DFT results

TaMo2S6, neutral V(S) (next to 2 Mo and 1 Ta) in a sheet, calculated in a cell of 27 atoms / HSE06 / workfunction 5.81 eV
monoclinic Ag8Sn3 (C2/m, monoclinic), (100) slab, 4.5 Å slab / PBEsol / workfunction 4.33 eV
tetragonal Nb14WFe (P4/mmm, tetragonal), neutral V(Nb) (site 1 of 5), calculated in a cell of 32 atoms / HISS / density of electronic states g(E) within roughly 0.4 eV on either side of the Fermi level 0.888 states/eV per atom
tetragonal Ni4CuAl3 (P4/mmm, tetragonal), neutral V(Cu), calculated in a cell of 32 atoms / HSE06 / density of electronic states g(E) within roughly 0.4 eV on either side of the Fermi level 0.321 states/eV per atom